Calculated properties

DFT (r2SCAN) run on hexagonal LaMn2Al9 (space group P6/mmm, no. 191) finished: formation energy = -0.23 eV/atom
DFT (r2SCAN) run on GdCoSi3 (space group I4mm) finished: formation energy = -0.61 eV/atom
r²SCAN+rVV10 run on monoclinic Rb2LiNpS4 (space group P2/m, no. 10) finished: formation energy = -1.51 eV/atom
r²SCAN+U run on trigonal LiPbMnCl6 (space group P-31c, no. 163) finished: formation energy = -1.44 eV/atom
DFT (r2SCAN) run on hexagonal Hf2Ta3Ru (space group P63/mmc, no. 194) finished: formation energy = -0.28 eV/atom
DFT (r2SCAN) run on cubic SrNi4Sn12 (space group Im-3, no. 204) finished: formation energy = -0.17 eV/atom
r²SCAN+U run on monoclinic KV3O7 (space group C2/m, no. 12) finished: formation energy = -2.45 eV/atom
DFT (r2SCAN) run on monoclinic MnNi2Pd6 (space group C2/m, no. 12) finished: formation energy = -0.14 eV/atom
DFT (r2SCAN) run on monoclinic KNp(AsO4)2 (space group C2/m, no. 12) finished: formation energy = -1.99 eV/atom
DFT (r2SCAN) run on tetragonal La2ScZrO (space group P4/mmm, no. 123) finished: formation energy = -1.22 eV/atom
DFT (r2SCAN) run on NaTlOsF6 (space group P312) finished: formation energy = -2.19 eV/atom
DFT (r2SCAN) run on tetragonal LaScAl2 (space group P4/mmm, no. 123) finished: formation energy = -0.42 eV/atom